Crystal & Symmetry & Case & Method & Remark & Result \\
\hline
rhombohedral NiPd₂Sc₄Zn & #166 & - & optB88-vdW & - & density of states N(E) averaged over approximately E_F ± 0.4 eV 0.768 states/eV per atom \\
InAl2As3 & Pmn21 & - & GGA-PBEsol & - & hole conductivity effective mass (directional harmonic mean) 0.344 m_e; modulus of rigidity (Hill average) 34.77 GPa; polycrystalline Young's modulus (Hill) 88.76 GPa; Hill-averaged Poisson ratio 0.276; Vickers hardness predicted by an empirical model 5.251 GPa \\
tetragonal LaMgRhSi₂ & #119 & Al at the Si position (AlSi), 1 in 10 & EV93 & - & density of states N(E) averaged over approximately E_F ± 0.4 eV 0.559 states/eV per atom \\
monoclinic Cd₄HgSe₅TeZn & #8 & - & GGA-PBEsol & - & formation energy from the elements -0.5 eV atom⁻¹ \\
tetragonal Co₃Ni & #139 & - & PBEsol+DMFT & - & maximum dynamically screened moment of a d shell in the paramagnetic state 0.938 μ_B; max. instantaneous d moment 1.662 μ_B \\
monoclinic AlPS₄ & #12 & two-dimensional structure, 1 layer & HSE06+D3 & - & average nearest-neighbor distance ⟨d_NN⟩ 2.088 Å; thickness d from the bottommost to the topmost atom 3.675 Å; lattice parameter a 7.314 Å; b lattice parameter 10.80 Å \\
trigonal Ba₃LaO₉Sn₂ & #164 & Ga at the Sn position (GaSn), 1 in 4 & HSE & - & density of states N(E) averaged over approximately E_F ± 0.4 eV 0.619 states/eV per atom \\
rhombohedral Co₄Cu₂Ni & #160 & - & PBEsol+DMFT & - & maximum dynamically screened moment of a d shell in the paramagnetic state 0.981 μ_B; max. instantaneous d moment 1.658 μ_B \\
pyrite-type IrO₂ & - & Zn at the Ir position (ZnIr), 1 in 16 & r²SCAN & - & density of states N(E) averaged over approximately E_F ± 0.4 eV 0.585 states/eV per atom \\
trigonal Co₂CuTi₃ & #164 & - & SevenNet-l3i5 (machine-learned potential) & - & K_0 140 GPa \\
orthorhombic Cu₅Ni & #38 & (010) surface plane, 3.8 Å film & GGA-PBEsol & - & density of states N(E) averaged over approximately E_F ± 0.2 eV 0.496 states/eV per atom; spin polarization around the Fermi energy -20.88 %; largest on-site spin moment 0.498 μ_B \\
monoclinic Hg₂Mg₂S₅Zn & #8 & - & HSE & - & calculated widest gap in the density of states around E_F 2.138 eV; calculated gap between the highest occupied and lowest unoccupied levels 2.138 eV \\
orthorhombic Ag₂CdHgRb₂Se₄ & #21 & - & r²SCAN & - & formation energy from the elements -0.7 eV atom⁻¹ \\
orthorhombic Hg₂S₃Zn & #36 & - & rMS-RPBEl & doubtful: it includes the strain energy of another functional's geometry & formation energy from the elements -0.3 eV atom⁻¹ \\
orthorhombic MnNi₅Zn₆ & #71 & - & PET-OMat-S (machine-learned potential) & - & K_0 133 GPa \\
MnPd6Sb & P4/mmm & - & TASK & - & density of states N(E) averaged over approximately E_F ± 0.4 eV 0.564 states/eV per atom; spin polarization around the Fermi energy -1.70 %; largest on-site spin moment 4.356 μ_B \\
tetragonal BiInMg₂ & #123 & Pb at the Bi position (PbBi), 1 in 8 & GGA-PBEsol & - & density of states N(E) averaged over approximately E_F ± 0.4 eV 0.390 states/eV per atom \\
La3ZnIn2 & P-3m1 & (10-10) surface, 9.4 Å film & MACE-MPA-0 (machine-learned potential) & - & specific surface energy 0.8 J/m^2 \\
hexagonal H₃O₃Y & - & (0001) surface plane, 5.2 Å film & vdW-DF-cx & - & electron affinity 1.3 eV \\
tetragonal Al₄CdGaInLa & #99 & - & BEEF-vdW & - & density of states N(E) averaged over approximately E_F ± 0.4 eV 0.407 states/eV per atom \\
cubic CoMnRhSi & #216 & - & HSE & - & calculated band gap 0.0 eV \\
tetragonal AgLaOSe & #129 & (100) surface plane, 4.1 Å film & vdW-DF2 & - & specific surface energy 0.7 J/m^2 \\
rhombohedral Cu₂PtRh & #160 & (112̄0) surface plane, 5.3 Å film & HSE & - & density of states N(E) averaged over approximately E_F ± 0.2 eV 0.500 states/eV per atom \\
orthorhombic Al₈CuIrPt₂ & #21 & neutral vacancy on the Pt sublattice (VPt) (next to 8 Al and 2 Ir), 36-atom cell & r²SCAN & - & average nearest-neighbor outward relaxation at the defect site -0.062 Å; greatest distance moved by any host atom 0.161 Å \\